Calculated properties

We ran DFT-PBEsol on As in place of Si at the Σ = 5 (310) symmetric tilt grain boundary (tilt axis [001]) in fluorite CoSi2 (area per solute atom of 0.89 nm²) (remark: not checked against measurements) and found that its segregation energy from a substitutional site in bulk CoSi2 (negative if bound) (most stable site) is -0.69 eV.